Computed values

transition-state theory on RPBE with r2SCAN+rVV10's prefactor gives a lone W atom adsorbed on Cu(110) with both in-plane lattice constants expanded by 1.5% (remark: not checked against measurements; the adatom is metastable, as it's lower once it enters or rearranges the surface; functionals disagree on its spin; the prefactor is assumed, and may be tenfold off; only a scale, as the barrier is under 3 kT) a site-exchange rate per path with a top-layer atom, 100 °C of 1.9e+11 s⁻¹, a site-exchange rate per path with a top-layer atom, 250 °C of 4.1e+11 s⁻¹ and a site-exchange rate per path with a top-layer atom, 400 °C of 6.3e+11 s⁻¹.
transition-state theory on RPBE with r2SCAN+rVV10's prefactor predicts that Si_1 on Al(110) (remark: the same calculation in r2SCAN+rVV10 missed its lab check on barriers; the prefactor is assumed, and may be tenfold off) has a site-exchange rate per path with a top-layer atom, 25 °C of 0.076 s⁻¹, a site-exchange rate per path with a top-layer atom, 100 °C of 44 s⁻¹, a site-exchange rate per path with a top-layer atom, 250 °C of 62000 s⁻¹ and a site-exchange rate per path with a top-layer atom, 400 °C of 3.4e+06 s⁻¹.
transition-state theory on r2SCAN+rVV10 with PBEsol's prefactor gives a single Pt adatom on Rh(110) (remark: this method missed its lab check on barriers; the slab's magnetism may be an artefact; the prefactor is assumed, and may be tenfold off) a site-exchange rate per path with a top-layer atom, 25 °C of 0.010 s⁻¹, a site-exchange rate per path with a top-layer atom, 100 °C of 7.2 s⁻¹, a site-exchange rate per path with a top-layer atom, 250 °C of 13000 s⁻¹ and a site-exchange rate per path with a top-layer atom, 400 °C of 800000 s⁻¹.
transition-state theory on PBEsol with r2SCAN+rVV10's prefactor gives Cr_1 on Au(100) (remark: the same calculation in r2SCAN+rVV10 missed its lab check on barriers; the prefactor is assumed, and may be tenfold off) a site-exchange rate per path with a top-layer atom, 25 °C of 1.4e+07 s⁻¹, a site-exchange rate per path with a top-layer atom, 100 °C of 1.8e+08 s⁻¹, a site-exchange rate per path with a top-layer atom, 250 °C of 3.2e+09 s⁻¹ and a site-exchange rate per path with a top-layer atom, 400 °C of 1.6e+10 s⁻¹.